Computed values

rock-salt yttrium monoselenide (Fm-3m, cubic)
functional: DFT-r2SCAN
mean Bader charge on yttrium atoms: 1.68 e
mean Bader charge on selenium atoms: -1.68 e

CsCu4Se3 (P4/mmm)
functional: DFT-r2SCAN
lightness (L*): 53
colour parameter a*: -4
CIELAB b*: 0.00
C*_ab: 4